Calculated properties

lead gallium iodide (PbGa2I6) [R3, no. 146] was studied in r2SCAN+rVV10, where its I 5p electron count per atom (filled states) equals 5.2 and its I 5p-band center vs. VBM (occupied states) equals -1.95 eV.
Within r2SCAN+U, cobalt iron rhodium oxide (CoFeRhO4) [P4_122, no. 91] is found to have an O 2p electron count per atom (filled states) of 5.1 and an O 2p-band center vs. VBM (occupied states) of -4.56 eV.
Hg2Tl6Te3 [P-1] was studied in r2SCAN+rVV10, where its average net Bader charge per Hg atom equals -0.12 e, its average net Bader charge per Tl atom equals 0.37 e and its average net Bader charge per Te atom equals -0.65 e.
Within r2SCAN shifted to the HSE06 gap, Li4Al3Si3O12Cl [P-43n] is found to have a n_∞ of 1.53, an electronic part of the relative permittivity (ε_el) of 2.34, a refractive index at a wavelength of 589 nm of 1.54, a constringence of 70, a direct absorption onset at α = 1 μm⁻¹ of 6.98 eV and a calculated absorption onset energy minus bandgap of 0.04 eV.
MnIr3 [I4/mmm] was studied in r2SCAN+SOC, where its magnetocrystalline anisotropy coefficient equals -5.23 MJ/m³ and its magneto-crystalline anisotropy energy E_MCA equals -1.8 meV per magnetic atom.
rubidium silver iridium chloride (RbAg2IrCl8) [P-1, no. 2] was studied in r2SCAN+rVV10, where its Rb 4p electron count per atom (filled states) equals 6.0, its Rb 4p-band center vs. E_F (occupied states) equals -9.44 eV, its Ag 4d electron count per atom (filled states) equals 9.7, its Ag 4d-band center vs. E_F (occupied states) equals -2.78 eV, its Ir 5d electron count per atom (filled states) equals 7.2 and its Ir 5d-band center vs. E_F (occupied states) equals -2.99 eV.
yttrium gallium silicide (Y2GaSi2) [Immm, no. 71] was studied in r2SCAN, where its CIELAB lightness L* equals 78, its a* coordinate in CIELAB color space equals -1, its CIE 1976 b* coordinate equals 3 and its chroma in the CIE L*a*b* colour space equals 3.
Nb3Cs2O5Cl7 [C2/c, no. 15] was studied in r2SCAN+rVV10, where its rate of change of the band gap with pressure equals 41.1 meV/GPa, its calculated volume deformation potential of the band gap a_V equals -1.19 eV, its calculated derivative of the smallest direct gap with respect to ln V equals -1.19 eV and its inverse volume compressibility equals 28.9 GPa.